DFT results

[LDA] bilayer of GaSe-type Ga2SSe (S-Ga-Ga-Se from the bottom) on PtSe2 in AbC CbbC stacking, bottom-up stacking notation, uppercase anions, strained into a commensurate 1×1 cell (remark: not checked against measurements): energy relative to AbC AccA stacking = 73.00 meV per unit cell, d_int (distance between the layers' facing atomic planes) = 3.741 angstrom, electrostatic potential of the top vacuum region relative to the bottom one = 285.7 mV